{"formula": "La2YSb2", "sg": "P4/mbm", "case": "Si(Sb) center, 1-in-16 replacement", "xc": "PET-MAD-S 1.6 (machine-learned potential)", "substitution energy [eV]": 1.2}
{"formula": "Mg3Zn3S4Se2", "sg": "P3m1", "case": "Ga(Zn) center (site 2 of 3), 1-in-12 replacement", "xc": "DFT (r2SCAN)", "remark": "doubtful: the moment doesn't fit the electron count, so bands are partly filled on this k-mesh", "net spin moment of the cell [μB]": 0.581, "largest spin moment on one atom [μB]": 0.159}
{"formula": "AlN", "sg": "F-43m", "case": "Ag(Al) center, 1-in-27 replacement", "xc": "r2SCAN+rVV10", "net spin moment of the cell [μB]": 2, "largest spin moment on one atom [μB]": 0.346}
{"formula": "Zr2Zn3Al3", "sg": "Pmmm", "xc": "DFT-PBEsol", "density of states within about 0.4 eV of the Fermi level [states/eV per atom]": 0.290}
{"formula": "Y5NiAu4", "sg": "P4/mmm", "xc": "DFT-PBEsol", "remark": "without LO-TO splitting", "highest zone-center phonon [cm⁻¹]": 181}
{"formula": "In2BPAs2", "sg": "Imm2", "case": "neutral P(i) center, 30-atom supercell", "xc": "DFT (r2SCAN)", "largest shift of a host atom [Å]": 1.005}
{"formula": "CaO4Cl2", "sg": "Ccce", "xc": "HSE06+D3", "calculated band gap [eV]": 4.6}
{"formula": "CaBi", "sg": "P63/mmc", "xc": "MACE-MPA-0 (machine-learned potential)", "formation energy [eV per atom]": -0.8}
{"formula": "Cu2CdGeSSe3", "sg": "Cm", "case": "(010) surface, 16.0 Å film", "xc": "HSEsol", "electron affinity [eV]": 4.6}
{"formula": "Mg2SiO4", "sg": "Cmc21", "case": "Cr(Mg) center (4-fold site), 1-in-12 replacement", "xc": "hybrid DFT (HSE06)", "lattice constant a [Å]": 2.763, "lattice constant b [Å]": 9.401, "lattice constant c [Å]": 9.403, "mean distance from the doped site to its 4 nearest neighbours [Å]": 2.020, "change in volume per atom [%]": 0.917}
{"formula": "SrH4O2I2", "sg": "C2/m", "case": "neutral O(i) center, 27-atom supercell, referenced to the pure elements", "xc": "DFT (LDA)", "remark": "doubtful: it includes the strain energy of another functional's geometry", "formation energy [eV]": 0.1}
{"formula": "TiTaMo2", "sg": "Cmcm", "case": "(110) surface, 10.3 Å film", "xc": "DFT-PBEsol", "surface energy [J/m²]": 3.1}
{"formula": "SrLa3Zn2", "sg": "P4/mmm", "xc": "DFT (r2SCAN)", "volume [Å³ per atom]": 33}
{"formula": "orthorhombic Cu2GeSe3", "sg": "Imm2", "case": "Cd substituting for Ge, 1 in 5", "xc": "BEEF-vdW", "density of states within about 0.4 eV of the Fermi level [states/eV per atom]": 0.325}
{"formula": "SrMoF6", "sg": "R-3", "xc": "DFT-PBEsol", "formation energy [eV per atom]": -3.0}
{"formula": "Al", "sg": "I4/mmm", "case": "Bi at a substitutional site, 1/36 substitution", "xc": "rVV10", "density of states within about 0.4 eV of the Fermi level [states/eV per atom]": 0.406}